When VPd2Pt3 (space group No. 11) is calculated with r²SCAN, the absolute local spin moment on V including SOC is 1.32 μ_B. When KMnSnI5 (space group No. 15) is calculated with r2SCAN+U+rVV10, the absolute local spin moment on Mn including SOC is 4.51 μ_B.